First-principles data

| Formula | Symmetry | System | Method | N(E) within ~0.2 eV of E_F [states/eV per atom] |
|---|---|---|---|---|
| As2Mg2Y(11-20) | P-3m1 | slab thickness = 10.7 Å | r²SCAN | 0.448 |
| Rh2V3 | I4/mmm | - | HSE | 0.763 |
| InPd4Sc2Zn | R-3m | - | r²SCAN | 0.507 |
| Al4Co5Ga(110) | P4/mmm | slab thickness = 8.0 Å | DFT-LDA | 0.758 |
| CaCu2Ge2Y(11-20) | P-3m1 | slab thickness = 4.2 Å | HSE | 0.351 |
| InZr2(001) | C2/m | slab thickness = 13.8 Å | SOGGA | 1.077 |
| Pt4Rh4Ru(100) | I4/mmm | slab thickness = 16.3 Å | HSE | 0.936 |
| AsPVW(100) | Pmn21 | slab thickness = 9.8 Å | r2SCAN+SOC | 0.600 |